Within r2SCAN with HSE06 band edges, the F_S defect in orthorhombic Cu1 S2 Y1 [Pnma] (4c lattice site at (0.3, 0.25, 0.26) in reduced coordinates) (remark: further charges may be stable) is found to have an ε(+/−) − E_v of 2.35 eV and an E_c − ε(+/−) of 0.32 eV.